Computed values

## MoVS<sub>2</sub>Se<sub>2</sub> [Pm], neutral S-on-Mo antisite defect (next to 4 S and 2 Se), 24-atom cell
DFT-LDA results
N(E) within ~0.4 eV of E<sub>F</sub>: 0.485 states/eV per atom
spin polarization around the Fermi energy: -5.63 %
total spin magnetic moment of the cell: 2.271 μ_B
maximum spin magnetic moment on a single atom: 0.675 μ_B

## L11 PtCu, Ti-on-Cu substitution, 1 in 16
rev-vdW-DF2 results
N(E) within ~0.4 eV of E<sub>F</sub>: 0.522 states/eV per atom

## Ba<sub>2</sub>MgAg<sub>7</sub> [P-4m2]
optPBE-vdW results
N(E) within ~0.4 eV of E<sub>F</sub>: 0.392 states/eV per atom

## AuInSn [P4<sub>2</sub>/mmc]
HSE results
N(E) within ~0.4 eV of E<sub>F</sub>: 0.292 states/eV per atom
shear modulus (VRH average): 18.19 GPa
Young's modulus (Voigt–Reuss–Hill average): 50.19 GPa
c<sub>11</sub>: 92.37 GPa
c<sub>12</sub>: 63.39 GPa
c<sub>13</sub>: 54.82 GPa